DFT results

| compound | space group | case | theory | result |
|---|---|---|---|---|
| Mg2PN3 | Cmc21 | Co substituting for P, 12.5% Co | HSE06 | unit cell dimension a 9.724 Å; b-axis lattice constant 5.656 Å; unit-cell parameter c 4.729 Å; average nearest-neighbor distance at the 4-coordinate dopant site 1.742 Å; change in average atomic volume 0.860 % |
| Hg4ZnSe2Te3 | Imm2 | neutral Te vacancy (site 1 of 3), 30-atom cell | HSE06 | calculated maximum bandgap in the neighbourhood of the Fermi energy 0.839 eV; calculated gap between the highest occupied and lowest unoccupied levels 0.839 eV |